{"compound": "FeNi₅B₆", "space_group": "Amm2", "system": "neutral missing B atom (v(B)) (site 2 of 4), 36-atom supercell, referenced to the pure elements", "method": "SevenNet-l3i5 (machine-learned potential)", "defect formation enthalpy ΔH_f [eV]": 0.46}
{"compound": "In₄N₃As", "space_group": "P3m1", "system": "neutral missing N atom (v(N)) (site 2 of 3), 32-atom supercell, referenced to the pure elements", "method": "PET-OMAD-S+D3(BJ) (machine-learned potential)", "defect formation enthalpy ΔH_f [eV]": 1.50}
{"compound": "Al₂B₅N₇", "space_group": "Cm", "system": "neutral missing N atom (v(N)) (site 1 of 4), 70-atom supercell, referenced to the pure elements", "method": "HSE06", "remark": "doubtful: it includes the strain energy of another functional's geometry", "defect formation enthalpy ΔH_f [eV]": 4.70}
{"compound": "AgCu₂Al", "space_group": "P4mm", "system": "neutral missing Cu atom (v(Cu)) (9-fold site), 32-atom supercell, referenced to the pure elements", "method": "HSE06", "remark": "doubtful: it includes the strain energy of another functional's geometry", "defect formation enthalpy ΔH_f [eV]": 0.74}
{"compound": "SrPdF₆", "space_group": "R3̄", "system": "neutral missing F atom (v(F)), 32-atom supercell, referenced to the pure elements", "method": "SevenNet-0 (machine-learned potential)", "defect formation enthalpy ΔH_f [eV]": 2.15}
{"compound": "La2AgAl7", "space_group": "P4mm", "system": "neutral Ag vacancy, 40-atom cell, from the pure elements", "method": "vdW-DF-cx", "remark": "doubtful: it includes the strain energy of another functional's geometry", "defect formation enthalpy ΔH_f [eV]": 1.06}
{"compound": "NaMnBi", "space_group": "P4/nmm", "system": "neutral Mn self-interstitial (Mnᵢ), 24-atom supercell, referenced to the pure elements", "method": "HSE06", "remark": "doubtful: it includes the strain energy of another functional's geometry", "defect formation enthalpy ΔH_f [eV]": 3.24}
{"compound": "SnSi₅N₈", "space_group": "Pm", "system": "neutral missing N atom (v(N)) (site 4 of 8), 28-atom supercell, referenced to the pure elements", "method": "MACE-MPA-0 (machine-learned potential)", "defect formation enthalpy ΔH_f [eV]": 0.93}
{"compound": "Zr₂TiPd₂Ni₂As₄", "space_group": "P1", "system": "neutral Ni self-interstitial (Niᵢ), 33-atom supercell, referenced to the pure elements", "method": "MACE-MPA-0 (machine-learned potential)", "defect formation enthalpy ΔH_f [eV]": -0.06}
{"compound": "InGa₃P₄", "space_group": "P4̄m2", "system": "neutral Ga-on-In antisite (Ga(In)), 32-atom supercell, referenced to the pure elements", "method": "HSE06", "defect formation enthalpy ΔH_f [eV]": -0.43}
{"compound": "Ti₁₂InSn₃", "space_group": "Pmmm", "system": "neutral missing Sn atom (v(Sn)) (site 1 of 2), 32-atom supercell, referenced to the pure elements", "method": "r2SCAN", "defect formation enthalpy ΔH_f [eV]": 4.50}
{"compound": "HfTi₄NbN₆", "space_group": "Pm", "system": "neutral B in an interstitial position (Bᵢ), 24-atom supercell, referenced to the pure elements", "method": "r2SCAN+SOC", "remark": "doubtful: it includes the strain energy of another functional's geometry", "defect formation enthalpy ΔH_f [eV]": 5.99}